Cd2Zn2SSe3 in P3m1, neutral Zn vacancy (next to 4 Se), 32-atom cell, from the pure elements by HSE06 hybrid DFT (remark: doubtful: it includes the strain energy of another functional's geometry) -> formation energy 4.5 eV
Cd2Sn3ZnO6 in Cm, neutral Cd vacancy defect (Vac_Cd) (4-fold site), 24-atom supercell, referenced to the pure elements by rVV10 (remark: doubtful: it relaxed to a cell whose proportions differ from the given one's by over 8%) -> formation energy 2.1 eV
Fr2PtCl6 in Fm-3m, Se incorporated on the Cl sublattice (Se_Cl), 1 out of 24 by GGA-PBEsol -> net spin moment of the cell 1 μB, largest spin moment on one atom 0.488 μB
Ga2SeS in Pm, sheet, 1 layer by DFT-LDA -> hole mass (harmonic mean over directions) 3.008 m_e
HfTaNb in I4mm, (100) surface, 5.0 Å film by r2SCAN meta-GGA -> work function 3.5 eV
Mn2Au3 in Fmmm, neutral Mn vacancy defect (Vac_Mn), 30-atom cell, Mn-rich growth conditions by GGA-PBEsol -> formation energy 0.8 eV
(010) ordered Mg0.2Cd0.8Se surface in Cm, film thickness 4.3 Å by r2SCAN meta-GGA -> calculated band gap 2.5 eV
Ta2RuCo5 in Cmmm, Ni incorporated on the Ru sublattice (Ni_Ru), 1 out of 4 by r2SCAN+rVV10 -> density of states within about 0.4 eV of the Fermi level 0.873 states/eV per atom